Computed values

crystal & space group & theory & remark & formation energy per atom [eV atom⁻¹] \\
\hline
AlSn & P6̄m2 & r²SCAN & doubtful: it includes the strain energy of another functional's geometry & 0.3 \\
HgZnSeTe & R3m & PET-MAD-S 1.6 (machine-learned potential) & - & -0.5 \\
double perovskite Ba2ScTaO6 & Fm-3m & r²SCAN & doubtful: it includes the strain energy of another functional's geometry & -3.5 \\
SnGeSe4 & P-3m1 & GGA-PBE & doubtful: it includes the strain energy of another functional's geometry & -0.2 \\
Ga₂AlAs₃ & P3m1 & GGA-PBE & - & -0.4 \\
LiNbNCl & P6̄m2 & r²SCAN & doubtful: it includes the strain energy of another functional's geometry & -0.9 \\
Cd₆S₅Se & P3m1 & DFT-LDA & - & -0.6 \\
PbBi₂ZrO₆ & I4̄2m & GGA-PBEsol & - & -1.5 \\
Ga₄NP₂As & R3m & GGA-PBE & - & -0.2 \\
CoGaF₅ & Cmcm & PBE+U & - & -2.6 \\
Bi₂TiAlO₆ & P4/mmm & MACE-MPA-0 (machine-learned potential) & - & -2.1 \\
TiReS₃Te & P3m1 & GGA-PBE & doubtful: it includes the strain energy of another functional's geometry & -0.6 \\